Within DFT-HSE06, S interstitial migration in gallium arsenide (q = 0) is found to have a three-dimensional migration energy of 0.87 eV. Within r2SCAN+rVV10, the PrSbTe(001) surface (space group No. 129) (terminated by Te over Pr) is found to have an E$_{surf}$ of 0.48 J/m^2. A P$_{i}$ center in AlCa$_3$P$_3$ (space group No. 62) was studied in r2SCAN with HSE06 band edges (remark: further charges may be stable), where its (-1/0) level relative to the valence band maximum equals 1.09 eV and its (-1/0) level's depth below the conduction band minimum equals 0.47 eV. the molybdenum trioxide(010) surface (space group No. 63) (terminated by O over Mo, from the bulk band edges) was studied in DFT-HSE06, where its ionization potential (IP) equals 9.00 eV. Measurements on MoO3 (Pnma) find an ionisation energy of 9.5 eV. the RhNiLaSbP(101) surface (space group No. 129) (terminated by La over NiP) was studied in DFT-r2SCAN, where its outward shift δz of outer La atoms with respect to mid-slab equals -0.24 Å. Within r2SCAN+rVV10, the BaTeSe$_3$(011) surface (space group No. 62) (terminated by Se over Ba, from the bulk band edges) is found to have an E$_{vac}$ − E$_{CBM}$ of 3.40 eV. Within r2SCAN+rVV10 with HSE06 band edges, a V$_{In}$ center in AlInTe$_3$ (space group No. 9) (in the growth environment that most promotes this defect) is found to have a formation energy with the Fermi level at midgap of 1.10 eV. schafarzikite-type MgSb$_2$O$_4$ was studied in DFT-r2SCAN, where its formation energy from the elements equals -1.91 eV per atom. Within r2SCAN with HSE06 band edges, interstitial H in SrCa5S6 (space group C2/m) is found to have a (-1/+1) level relative to the valence band maximum of 2.16 eV and a (-1/+1) level's depth below the conduction band minimum of 1.26 eV. Within r2SCAN with HSE06 band edges, a Ge$_{Hf}$ center in HfGe$_2$O$_6$ (space group No. 15) is found to have a (0/+1) level relative to the valence band maximum of 1.07 eV, a (0/+1) level's depth below the conduction band minimum of 4.89 eV, a (-2/0) level relative to the valence band maximum of 4.92 eV and a (-2/0) level's depth below the conduction band minimum of 1.05 eV. Within DFT-HSE06, the (010) surface of AlCl3 (space group C2/m) (ending in 2 Cl over Al, from the bulk band edges) is found to have an E$_{vac}$ − E$_{CBM}$ of 3.34 eV. F vacancy in BaSrCu2Se2F2 (space group P4mm) (in the growth that favours it most) was studied in r2SCAN with HSE06 band edges, where its defect formation energy of the +1 charge state for E$_F$ at the valence band edge equals 0.78 eV, its defect formation energy of the 0 charge state for E$_F$ at the valence band edge equals 2.43 eV and its defect formation energy of the -1 charge state for E$_F$ at the valence band edge equals 5.38 eV. Ga on Ge's site in Ge8Se7S (space group P-1) (site 2i at 0.35 0.46 0.12) was studied in r2SCAN+rVV10 with HSE06 band edges, where its emission FWHM at 300 K for electron capture in charge state 0 equals 0.28 eV. the Ca$_2$BaGe$_3$O$_9$(001) surface (space group No. 2) (terminated by O over 2 O, from the bulk band edges) was studied in DFT-r2SCAN, where its E$_{vac}$ − E$_{CBM}$ equals 1.97 eV. Within DFT-r2SCAN, the (001) surface of LaRh2Sn4 (space group Pnma) (ending in Sn over Rh (out of RhSn), half a plane of La, Sn (out of RhSn), Sn, Sn and 2 Rh) is found to have an E$_{vac}$ − E$_F$ of 4.02 eV. An O$_{i}$ center in dysprosium iodate (space group No. 14) was studied in DD-RSH-CAM (remark: 4f levels left out), where its (+2/+3) level relative to the valence band maximum equals 0.66 eV, its (+2/+3) level's depth below the conduction band minimum equals 5.66 eV, its (0/+2) level relative to the valence band maximum equals 2.46 eV, its (0/+2) level's depth below the conduction band minimum equals 3.86 eV, its (-1/0) level relative to the valence band maximum equals 3.53 eV and its (-1/0) level's depth below the conduction band minimum equals 2.79 eV. the strontium orthostannate(110) surface (space group No. 138) (terminated by O over Sr, from the bulk band edges) was studied in DFT-HSE06, where its E$_{vac}$ − E$_{CBM}$ equals 1.14 eV. The As$_{B}$–C$_{As}$ complex in c-boron arsenide was studied in DFT-HSE06 (remark: As_B–C_As(+1) can rearrange into a lower defect; As_B–C_As can rearrange into a lower defect), where its E$_{bind}$ (> 0 is attractive) for E$_F$ at the VBM equals 1.91 eV and its E$_{bind}$ (> 0 is attractive) for E$_F$ at midgap equals 1.83 eV. Cr$_2$Lu$_2$C$_3$ (space group No. 12) was studied in DFT-r2SCAN, where its magnetic moment per atom equals 0.00 μB/atom. An O$_{Br}$ center in hexagonal cesium cadmium bromide (in the growth environment that most promotes this defect) was studied in r2SCAN+rVV10 with HSE06 band edges, where its formation energy with the Fermi level at midgap equals 1.89 eV. Ba vacancy in Ba2GaNbO6 (space group Fm-3m) (in the growth that favours it most) was studied in r2SCAN with HSE06 band edges, where its formation energy with the Fermi level at midgap equals 1.40 eV. Within r2SCAN+rVV10, the zinc tungstate(010) surface (space group No. 15) (terminated by 2 O over Zn, from the bulk band edges) is found to have an E$_{vac}$ − E$_{CBM}$ of 4.37 eV. A Se-site vacancy in DyPSe3S (space group P-1) (Wyckoff 2i, x = 0.07, y = 0.04, z = 0.73, growth conditions giving the defect its lowest formation energy) was studied in r2SCAN+rVV10 with HSE06 band edges (remark: further charges may be stable), where its formation energy with the Fermi level at midgap equals 1.11 eV. Mn2PtTe6 (space group P-31m) was studied in r2SCAN+rVV10, where its exfoliation energy (E$_{exf}$) equals 24.8 meV/Å², its exfoliation energy per atom equals 113 meV per atom, its monolayer density of states at the Fermi level equals 0.45 per eV per atom, its single-layer work function Φ equals 4.79 eV and its net magnetic moment of the monolayer equals 6.2 μB per formula unit.